Q: What does MS-PBEl give for PtRbCsCl$_4$Br$_2$ (space group I$\bar{4}$m2, no. 119) (remark: doubtful: it includes the strain energy of another functional's geometry)?
A: The formation enthalpy is -1.17 eV per atom.

Q: What does DFT-r2SCAN give for MgTiN2 (space group I41/amd)?
A: The formation enthalpy is -1.58 eV per atom.

Task: estimate the rev-vdW-DF2 result for HfTiS3Se (space group Cm).
Answer: formation enthalpy -1.50 eV per atom

Task: estimate the DFT-PBEsol result for SnAg$_2$STe$_2$ (space group P3m1, no. 156).
Answer: formation enthalpy -0.13 eV per atom

Task: estimate the DFT-PBEsol result for VCrP8 (space group C2).
Answer: formation enthalpy -0.42 eV per atom

Q: What does DFT-PBEsol give for CaCuAs (space group P-6m2)?
A: The formation enthalpy is -0.79 eV per atom.

Q: What does DFT-r2SCAN give for Co2PtNi2Al5 (space group I4mm)?
A: The formation enthalpy is -0.70 eV per atom.

Q: What does DFT-PBEsol give for W$_2$HfTa (space group Fm$\bar{3}$m, no. 225)?
A: The formation enthalpy is 0.05 eV per atom.

Q: What does DFT-r2SCAN give for Zr$_6$C (space group P$\bar{3}$1m, no. 162)?
A: The formation enthalpy is -0.27 eV per atom.

Q: What does SevenNet-l3i5+D3(BJ) (machine-learned potential) give for PbAl2O4 (space group P21/m)?
A: The formation enthalpy is -2.49 eV per atom.

Q: What does MS-PBEl give for In$_5$NSb$_4$ (space group Cmmm, no. 65) (remark: doubtful: it includes the strain energy of another functional's geometry)?
A: The formation enthalpy is 0.28 eV per atom.

Q: What does DFT-r2SCAN give for SrLiZnAs2 (space group I-4m2)?
A: The formation enthalpy is -0.86 eV per atom.

Q: What does DFT-r2SCAN give for Ti3WO8 (space group Immm)?
A: The formation enthalpy is -2.98 eV per atom.

Task: estimate the MS0 result for SnMg$_5$S$_4$Te$_2$ (space group P3m1, no. 156).
Answer: formation enthalpy -1.08 eV per atom

Task: estimate the r2SCAN+D3(BJ) result for HfSeTe (space group C2).
Answer: formation enthalpy -1.07 eV per atom

Q: What does DFT-PBEsol give for Eu$_2$O$_2$S (space group P$\bar{3}$m1, no. 164)?
A: The formation enthalpy is -2.76 eV per atom.